DFT results

YZrRh(0 0 1) slab [Pnma, #62]
functional: PBEsol
γ_surf: 1.46 J/m^2

(SF3)(BF4) [I-4], (110) surface
functional: r2SCAN+rVV10
γ_surf: 0.05 J/m^2